crystal, space group, system, theory, result
TaNiGa, Cmcm, temperature: 1600, PET-OMat, "mean linear thermal expansion coefficient from 300 to 1600 K by molecular dynamics with a universal interatomic potential 13.5 ×10⁻⁶ K⁻¹; α_max − α_min among the a, b and c axes (300 K to 1600 K, uMLIP-MD) 7.9 ×10⁻⁶ K⁻¹"
calcium manganate, R-3c, temperature: 1600, PET-OMat, mean linear thermal expansion coefficient from 300 to 1600 K by molecular dynamics with a universal interatomic potential 25.5 ×10⁻⁶ K⁻¹
LaPt2Al3, C2/m, temperature: 1600, PET-MAD, "mean linear thermal expansion coefficient from 300 to 1600 K by molecular dynamics with a universal interatomic potential 12.9 ×10⁻⁶ K⁻¹; α_max − α_min among the a, b and c axes (300 K to 1600 K, uMLIP-MD) 3.1 ×10⁻⁶ K⁻¹"
BaOs2O6, P-31m, temperature: 1600, PET-OMat, "mean linear thermal expansion coefficient from 300 to 1600 K by molecular dynamics with a universal interatomic potential 7.2 ×10⁻⁶ K⁻¹; α_max − α_min among the a, b and c axes (300 K to 1600 K, uMLIP-MD) 31.3 ×10⁻⁶ K⁻¹"
Y4Ni4Si7, Cmcm, temperature: 1600, PET-MAD, "mean linear thermal expansion coefficient from 300 to 1600 K by molecular dynamics with a universal interatomic potential 12.8 ×10⁻⁶ K⁻¹; α_max − α_min among the a, b and c axes (300 K to 1600 K, uMLIP-MD) 2.8 ×10⁻⁶ K⁻¹"
Sc2AlGe2, P4/mbm, temperature: 1600, PET-MAD, "mean linear thermal expansion coefficient from 300 to 1600 K by molecular dynamics with a universal interatomic potential 18.0 ×10⁻⁶ K⁻¹; α_max − α_min among the a, b and c axes (300 K to 1600 K, uMLIP-MD) 16.2 ×10⁻⁶ K⁻¹"